CaFe$_2$Al$_3$ [P4/mmm] / r2SCAN meta-GGA / ρ$_{calc}$ 3.960 g/cm3 / nearest-neighbor distance averaged over all atoms 2.661 Å / lattice parameter a 3.107 Å / unit cell dimension c 10.11 Å / average Fe-site bond length (8 nearest neighbors) 2.575 Å
RbMg$_4$SbBi$_2$ [P4/mmm] / r²SCAN+D3(BJ)-ATM / directionally averaged hole effective mass (harmonic mean) 0.468 m_0
silver orthophosphate [P-3m1], ε_[11-20] = +1%, uniaxial / DFT-LDA / calculated electronic band gap 0.2 eV
PdAg [P-6m2] / PET-OMAD-S (machine-learned potential) / elastic stiffness coefficient c$_{44}$ 40.97 GPa / Voigt-Reuss-Hill Poisson ratio ν$_{VRH}$ 0.344 / speed of sound (longitudinal, polycrystalline) 4.382 km s⁻¹ / polycrystalline shear wave velocity 2.135 km s⁻¹ / Debye temperature derived from elastic moduli 286.4 K